DFT results

orthorhombic BrClIPu (Imm2, orthorhombic)
functional: r²SCAN+rVV10 shifted to the HSE06 gap
direct absorption edge (α = 1 μm⁻¹): 3.47 eV
computed onset energy in excess of the band gap E_g: 0.77 eV
direct absorption edge (α = 10 μm⁻¹): 3.63 eV
α_dir(589 nm): 0.00 per μm
maximum theoretical PV efficiency for a 0.5-micrometer-thick absorber (direct absorption only): 1.5 %

rhombohedral Bi₆O₁₂U (R-3, rhombohedral)
functional: r²SCAN shifted to the HSE06 gap
direct absorption edge (α = 1 μm⁻¹): 4.15 eV
computed onset energy in excess of the band gap E_g: 0.83 eV
direct absorption edge (α = 10 μm⁻¹): 4.42 eV
α_dir(589 nm): 0.00 per μm
maximum theoretical PV efficiency for a 0.5-micrometer-thick absorber (direct absorption only): 0.3 %